Task: estimate the GGA-PBEsol result for cubic TaCr2 [Fd-3m] (remark: without LO-TO splitting).
Answer: highest optical phonon frequency at Γ 424 1/cm

Task: estimate the r²SCAN result for LuScB2O6 [R-3].
Answer: min. optical phonon freq. at Γ (imag. as negative) 131.1 1/cm, mean electronic dielectric constant ε∞ 3.438, orientationally averaged refractive index in the long-wavelength limit 1.854 and double refraction (ne − no) -0.084

Task: estimate the r²SCAN result for cubic strontium chloride (-2.4% biaxial strain in the (111) plane).
Answer: calculated band gap Eg 5.99 eV
When unstrained SrCl2 (Fm-3m) is measured, the band gap is 7.5 eV.

Task: estimate the GGA-PBEsol result for orthorhombic HgZn3S2Se2 [Pmm2] (remark: without LO-TO splitting).
Answer: highest optical phonon frequency at Γ 302 1/cm